non-crystalline SiO2 with 4.1 surface OH per nm², reaction O-H* + O-GaMe2* → (O)2GaMe* + CH4 (later ligand exchange; following O-H* + GaMe3 → O-GaMe2* + CH4; the grafted Ga is bonded to one O and one OH of the surface), periodic surface cell, 1.45 nm² / r2SCAN+rVV10 (remark: one patch of a glass that a learned potential made) / d(H–C) at the TS (bond formed): 1.44 Å / d(O–H) at the TS (bond cleaved): 1.23 Å / d(Ga–C) at the TS (bond cleaved): 2.12 Å / lower bound on ν_imag at the transition state: 1298 cm^-1